Computed values

- α-cristobalite SiO2(101) with 4.9 single silanols per nm², ordered monolayer of the aminosilane C10H12F5NSi (O-H* + R-SiMe2(NMe2) → O-SiMe2R* + HNMe2, R = pentafluorophenyl), 2.45 molecules per nm², 2 per cell: r²SCAN+rVV10 on rev-vdW-DF2 geometries (remark: not checked against measurements) energy of reaction per attached molecule starting from the unfunctionalised substrate and the gas (negative if downhill) -1.12 eV
- amorphous In-Ga-Zn-O (In:Ga:Zn = 1:3:2), O atom (bonded to 1 In and 2 Ga at 1.86 to 2.13 Å), sample 7, generated by quenching, no defect introduced: HSE06 on r²SCAN geometries (remark: such values missed their lab check; a learned potential made the glass) ¹⁷O quadrupole coupling C_Q (eQV_zz/h) 4.39 MHz